Computed values

An O atom (bonded to 2 Ga and 1 Zn; 3.83 Å from the defect) at interstitial H (charge -1; as a hydroxyl; nearest metals Ga at 2.4 Å, Ga at 2.5 Å, Ga at 2.6 Å, Ga at 3.1 Å and Ga at 3.2 Å) in amorphous ternary oxide containing gallium and zinc in a mole ratio of 5 to 1 was studied in r2SCAN (remark: such values missed their lab check; a learned potential made the glass; metals trap two of the electrons; includes a lasting rearrangement of the glass), where its C_Q(¹⁷O) equals 5.77 MHz and its quadrupolar asymmetry equals 0.51.
the gas-phase insertion Pt(CH3)3Cp + SiCl2 → Pt(SiCl2CH3)(CH3)2Cp was studied in ωB97X-D3(BJ), where its charge on the platinum centre in the product by Hirshfeld partitioning equals 0.40 e and its charge on the silicon centre in the product by Hirshfeld partitioning equals 0.25 e.
a regular Si-O bond near the interface of SiO2 on relaxed Si0.25Ge0.75(001) (2.1 Å into the amorphous SiO2 from interface 1, total charge 0, reaction: among the atoms of Si-O + H2, a step that breaks Si-O and H-H and forms Si-H and O-H) was studied in r²SCAN+rVV10 (remark: one path at one site in one model; not checked against measurements), where its reaction energy equals 1.91 eV.
Within rev-vdW-DF2, Sb_6 cluster on the clean InP(110) surface (unreacted with the surface) (remark: the same calculation in r2SCAN+rVV10 missed its lab check) is found to have an energy of the heaped or upright form relative to the flat-lying form of -0.45 eV.
An O atom (neighbours Zn at 1.95 Å (which has 4 O), Zn at 1.99 Å (5 O), Zn at 2.13 Å (4 O), In at 2.14 Å (3 O); 3.32 Å from the defect) at an O vacancy with one H 4.2 Å away (charge 0; as H on metal; the missing O was bonded to 1 In and 2 Ga; the metals nearest to the vacant site are In at 1.9 Å, Zn at 2.0 Å, In at 2.4 Å, In at 2.5 Å and Ga at 3.4 Å) in a-In–Ga–Zn–O with cation ratio In:Ga:Zn = 4:1:1 was studied in r2SCAN (remark: a learned potential made the glass; the structure isn't a minimum in HSE06; this form is never the stable one in HSE06), where its s-channel spin population in the atom's projector augmented-wave sphere equals 0.004 electrons and its p component of the local spin magnetization in the PAW sphere equals 0.057 electrons.
Al on Si's site next to a vacancy of O in α-quartz SiO2 in P3221 (net spin 0 μB at charge +1 and 1 μB at charge 0, in a metastable form at charge 0) was studied in HISS (remark: one charge is never the lowest (negative U)), where its mass-weighted atomic displacement between the relaxed +1 and 0 charge states equals 4.09 amu^½ Å and its maximum displacement of any atom between the q = +1 and q = 0 geometries equals 0.64 Å.
Within r²SCAN+rVV10, perovskite-type BaTiO3 (R3m phase, (110) film, biaxial strain of 0%, a ≤ b in pseudocubic notation) (remark: this method missed its lab check; the cell is polar, so this may be a frozen ferroelectric's response; r2SCAN+rVV10 missed a lab check of how strain shifts anatase's soft mode) is found to have a soft-mode share of the a-axis lattice permittivity of 0.22 and a soft-mode fraction of the ionic dielectric constant along b of 0.22.
Within ωB97M-V//r²SCAN+rVV10, the reaction O-H* + AlMe3 → O-AlMe2* + CH4 (first ligand exchange) on hydroxylated bixbyite Y2O3(111), with 3.1 bridging OH per nm² (1.94 nm² cell) (remark: not checked against measurements) is found to have an adsorption energy prior to reaction, negative for binding of -2.79 eV, an overall reaction energy, from separated reactants to separated products of -1.94 eV, a reaction energy at the most stable site found, from separated reactants to separated products of -2.65 eV, an E(adsorbed products) − E(separated reactants), before desorption of -2.15 eV and a desorption energy of the gaseous product of 0.21 eV.
An O atom (bonded to 2 Zn at 1.98 to 2.00 Å and 2 In at 2.19 Å; 2.7 Å from the defect's centre; 6.4 Å into the amorphous InGaZnO4 from the interface) at interstitial O (charge -2; 4.4 Å into the amorphous InGaZnO4 from the interface) in a stack of amorphous InGaZnO4 with an amorphous SiO2 overlayer was studied in HSE06 (remark: one small model of the interface; atoms move off their sites), where its IAO partial charge on O in the ground state equals -1.12 e.
interstitial O near the interface of Hf0.5Zr0.5O2/SiO2 on Si(001) (1.5 Å into the amorphous SiO2 from interface 2, the first interface of SiO2 with Hf0.5Zr0.5O2, bonded to 1 O + 1 Si at charge 0, bonded to 2 Si at charge -2, Fermi level at the VBM of Si, against O2 molecules) was studied in r2SCAN (remark: one site in one model; not checked against measurements), where its formation energy for a defect charge of 0 equals 1.20 eV.
The point defect Te_O in monoclinic zirconium dioxide (charge -1, spin 1/2, on the O site with 3 Zr at a mean 2.09 Å, about C1 symmetry, nucleus: Zr with 7 O at 2.04 to 2.39 Å and 1 Te at 3.41 Å, 4.12 Å from the atom with the most spin) was studied in DD-PBE0 on HSE06 geometries (remark: hardly checked against measurements for such a metal; much of the isotropic part may be the PAW potential's error; the isotropic part is numerically unsure by about 3 MHz; the orbital term is left out, and may be large; the isotropic part lacks core polarization), where its ⁹¹Zr isotropic hyperfine coupling constant equals 3.49 MHz.
Within r²SCAN+rVV10, the reaction O-H* + Mn(iPr-amd)2 → O-Mn(iPr-amd)* + HiPr-amd (first ligand exchange; iPr-amd = N,N'-diisopropylacetamidinato) on monoclinic HfO2(-111) with hydroxyl coverages of 2.3 OH/nm² (terminal) and 2.3 OH/nm² (bridging) (A = 1.31 nm² per surface cell) (remark: this method missed its lab check on barriers; a barrierless path may exist) is found to have an overall energy barrier including desorption (largest rise from any state to a later one) of 0.90 eV.
Within LDA on r²SCAN+rVV10 geometries, a polar Pca2_1 ZrO2(001) slab between the Ti faces of two TiN(111) electrodes shorted together (8 cation planes thick, rock-salt TiN strained to fit the film, abrupt single-domain model, polarization counted from cubic fluorite, with 1/2 O removed for each outermost cation at its top interface) (remark: not checked against measurements) is found to have a net energy change on reversing the polarization from down to up of 0.00 J m-2.
The removal of one surface atom as GeH3(g) on H-passivated Ge(111) slab, one H per top Ge atom, with 2.4 HCl per square nanometre adsorbed on it (surface area of 1.25 nm² per cell) was studied in RPBE//r²SCAN+rVV10 (remark: not checked against measurements; a rebuilt layer, which a real surface needn't reach; an upper bound), where its removal energy of the most easily removed site found, with surface species providing any ligands equals 2.30 eV.
The point defect Co_i in corundum (aluminum oxide) (charge 0, spin 1/2, about C1 symmetry, nucleus: O with 4 Al at 1.82 to 2.22 Å and 1 Co at 1.97 Å, 1.97 Å from the atom with the most spin) was studied in r²SCAN on HSE06 geometries (remark: this charge is never the stable one; in a test radical the isotropic part was over 25% off the all-electron value), where its ¹⁷O hyperfine coupling (Axx + Ayy + Azz)/3 equals -0.73 MHz and its uniaxial hyperfine constant b of the oxygen-17 nucleus (A∥ = a + 2b) equals -5.03 MHz.
Dissolved Cr in ZrC in Fm-3m (rich limits set by the pure elements or spontaneous vacancies, ignoring other compounds) was studied in optB86b-vdW on r²SCAN geometries (remark: not checked against measurements), where its equilibrium activation energy for diffusion by the interstitial mechanism, relative to its most stable site (Zr-rich limit) equals 4.54 eV and its equilibrium activation energy for diffusion by the interstitial mechanism, relative to its most stable site (C-rich limit) equals 5.72 eV.
Within harmonic transition-state theory on r²SCAN+rVV10//rev-vdW-DF2, the reaction TaI5* → TaI4* + I* on Si-terminated TaSi2(10-12) precovered with 6.5 I per nm² (1.53 nm² cell) (remark: the same calculation in rev-vdW-DF2 missed its lab check on clean surfaces' barriers; the surface itself rearranges; an adsorbed state may be short-lived; it may split as it lands; the search may have missed a lower arrangement of the layer; the barrier may be too low, as DFT didn't follow the whole path; may be too fast, as any rise to the separated fragments isn't counted) is found to have a lg(k_fwd/s⁻¹) at 200 °C of -1.5, a lg(k_fwd/s⁻¹) at 300 °C of 1.1 and a lg(k_fwd/s⁻¹) at 400 °C of 2.9.
one strontium atom on an unsupported 1T-HfSe2 monolayer with two selenium vacancies, one on each side, at the closest possible distance was studied in HSE06+rVV10 on r²SCAN+rVV10 geometries (remark: the same calculation in r2SCAN+rVV10 missed its lab check; the empty opening is metastable), where its Eb at the lowest-energy site, relative to the free atom (positive = bound) equals 3.09 eV, its transition-state energy for penetration relative to the free atom equals -1.44 eV, its energy at the most stable site relative to an adatom on the pristine sheet equals 0.08 eV and its saddle-point energy for permeation through the sheet, relative to an adatom on the pristine sheet equals 1.73 eV.
The etch step (*N)2(*NH)Si(NH2) + HCl(g) → (*N)2SiCl(NH2)···*NH2 (HCl adding across the Si-N back bond (to *NH)) on amorphous Si3N4 with 4.3 NH2 and 4.3 NH per nm² (at the Si that starts bonded to N at 1.71, N at 1.71, N at 1.81 and N at 1.85 Å, 1.16 nm² cell) was studied in rev-vdW-DF2//r²SCAN+rVV10 (remark: not checked against measurements; its edge-sharing tetrahedra may be unusually reactive; one patch of a glass that a learned potential made; one site of one small amorphous model; other bonds change too; the surface is metastable, as it has a lower form), where its ΔE_rxn from isolated reactants to product equals -2.24 eV.
the surface reaction AlH3I* → AlH2I* + H* over η2-CuAl(001) (Al/Cu termination, b < c < a setting) was studied in RPBE//rev-vdW-DF2, where its reaction barrier measured from the adsorbed reactant equals 0.80 eV.
Within r²SCAN+rVV10//rev-vdW-DF2, the elementary step Al(CH3)3* → Al(CH3)2* + CH3* over the Al termination of Al3Ta(110) in the presence of preadsorbed iodine (5.7 atoms/nm²) (in-plane cell area 1.4 nm²) (remark: this method puts whole depositions too far uphill; the layer rearranges into a higher form than its reference, and a lower one may exist; it may split as it lands; an adsorbed state may be short-lived) is found to have a ΔE of reaction with adsorbates at infinite separation of -0.03 eV.
Within HSE06 ΔSCF, an O atom (bonded to 3 Hf at 1.97 to 2.27 Å; 3.6 Å into the amorphous HfO2 from the SiO2/HfO2 interface nearest the channel's lower face) in a stack of Si0.5Ge0.5(001) channel strained to Si with HfO2/SiO2 as gate dielectric (remark: atoms' shifts narrowly missed their lab check; one small model of the interface; the alloy is an ordered stand-in; includes this model's interface dipole) is found to have an O 1s binding energy shift with respect to the average peak position within the amorphous SiO2 on the upper surface of the channel of -1.38 eV.
A Hf atom (bonded to 6 O at 1.99 to 2.31 Å; 5.5 Å from the defect's centre; 1.4 Å into the orthorhombic Hf0.5Zr0.5O2 from the interface) at an O vacancy with added 2 H (charge +4; 0.4 Å into the amorphous SiO2 from the interface) in a stack of orthorhombic Hf0.5Zr0.5O2(100)/amorphous SiO2 stack was studied in PBEsol ΔSCF on HSE06 geometries (remark: atoms' shifts narrowly missed their lab check; one small model of the interface; the alloy is an ordered stand-in; the passivant doesn't stay bonded at the defect; the frozen core made Hf's shifts 21% too large in test molecules), where its change in the same atom's Hf 4f binding energy on introducing the defect equals 0.85 eV, its initial-state contribution to the Hf 4f core-level shift relative to the same atom without the defect equals 0.90 eV and its core-hole screening contribution to the Hf 4f shift with respect to the same atom in the absence of the defect equals -0.05 eV.
Within LDA, layered hexagonal Al0.75Sc0.25N alloyed with Ca and Zr (8.33% and 8.33% of the cation sublattice, respectively), flat layers imposed (no applied stress, one SQS realization with cell contents Al28Sc12Zr4Ca4N48) (remark: the same calculation in HSE06 missed its lab check) is found to have a calculated band gap Eg (counting any defect levels) of 1.2 eV.
Ta diffusion along the coincident-site Rh(111)/SiO2(0001) heterointerface (O-terminated α-quartz SiO2) (near-coincidence 13:4 cell, rotated through 13.9°, SiO2 layer under -1.5% and -1.5% in-plane strain) was studied in r2SCAN (remark: this method missed its lab check; an idealized interface), where its energy difference between substitutional Ta and the most stable state of Ta there equals 0.00 eV and its energy of the Ta–vacancy pair on the Rh lattice sites above the Ta ground-state configuration there equals 0.96 eV.
Within r2SCAN, Si on C's site next to a vacancy of C in 4H-SiC in P63mc (on the hexagonal site of C and the quasi-cubic site of C, net spin 1 μB at charge +1 and 0 μB at charge 0, in a metastable form at charge +1) (remark: such values missed their lab check) is found to have an E_rel (q = +1, from the q = 0 geometry) of 0.50 eV, a HR factor, q = +1, starting at the q = 0 geometry of 13, an effective mode energy in charge state +1, one-dimensional +1/0 configuration coordinate of 34 meV, an E_rel (q = 0, from the q = +1 geometry) of 0.53 eV, a HR factor, q = 0, starting at the q = +1 geometry of 13 and an effective mode energy in charge state 0, one-dimensional +1/0 configuration coordinate of 37 meV.
Within rev-vdW-DF2, outward diffusion of S on Si-terminated TiSi2 (C49) (021) (axes a < c < b, 1.2 S atoms/nm², from its most stable site 2.37 to 4.73 Å deep to that up to 2.37 Å deep) (remark: not checked against measurements; the real surface would probably be partly covered by its own adatoms; metastable, as a structure with a displaced host atom lies over 1 eV lower) is found to have an overall activation barrier Ea (not ZPE-corrected) of 1.02 eV, a change in the energy barrier on including zero-point energy of -0.02 eV and a frequency factor at 300 °C of 7.2e+12 s⁻¹.
Within rev-vdW-DF2, CH2OH(ads) → CHOH(ads) + H(ads) on Al/Cu-terminated θ-CuAl2(101) (remark: not checked against measurements) is found to have a ΔE of reaction with adsorbates at infinite separation of 0.55 eV.
Within r²SCAN on HSE06 geometries, Tc at the Ga position in β-gallium sesquioxide (charge +1, spin 3/2, on the Ga site with 6 O at a mean 2.00 Å, about Cs symmetry, nucleus: Ga with 6 O at 1.91 to 2.13 Å, 3.14 Å from the atom with the most spin, mean of 2 alike) (remark: the isotropic part lacks core polarization; in a test radical the isotropic part was over 25% off the all-electron value) is found to have an isotropic hyperfine parameter a(⁶⁹Ga) of 29.7 MHz and an anisotropic part (A∥ − a_iso)/2 of the ⁶⁹Ga hyperfine interaction of 1.06 MHz.
the transition state of the gas-phase abstraction Ir(acac)3 + CH3 → Ir(CH3C(O)CHC(CH2)O)(acac)2 + CH4 (doublet path; acac: acetylacetonate) was studied in ωB97X-D3(BJ), where its r(C–H) for the bond being broken equals 1.30 Å, its Mayer bond order for the C-H bond being cleaved equals 0.56, its C···H separation in the nascent bond equals 1.40 Å and its Mayer bond order of the forming C-H bond equals 0.49.
the reaction HfCpCl3* + H* → HfCl3* + CpH* on Hf/N-terminated HfN(100) was studied in RPBE//rev-vdW-DF2 (remark: the saddle is only one stage's, and another may be higher; DFT didn't follow the whole path), where its activation barrier with respect to the separately adsorbed reactants equals 1.55 eV.
Within LAK on r²SCAN geometries, an O atom (bonded to 2 In and 2 Zn; 3.10 Å from the defect) at an O vacancy holding one H (charge -1; as H on metal; the missing O was bonded to 3 In; nearest metals In at 1.8 Å, In at 2.0 Å, In at 3.0 Å, In at 3.5 Å and Zn at 3.5 Å) in amorphous In-Zn oxide (In:Zn = 2:1) (remark: such values missed their lab check; a learned potential made the glass; it may ionize in a larger cell; metals trap two of the electrons, and in HSE06 such forms are almost never as stable as charge +1; includes a lasting rearrangement of the glass) is found to have a C_Q(¹⁷O) of -2.19 MHz.